{"formula": "clean Ru(0001)", "case": "H2 adsorbed on a full inhibitor layer of HCOOH (bound by HCOOH → CHO2* + ½ H2; 7.6 per nm²), 1.57 nm² surface unit cell", "xc": "r2SCAN+rVV10", "shortest adsorbate–surface H–Ru distance (H of the adsorbate, Ru of the surface) [Å]": 1.79, "(d_ads − d_gas)/d_gas for the molecule's most stretched H-H bond [%]": 11, "net molecular charge in the adsorbed state (Bader partitioning) [e]": 0.04}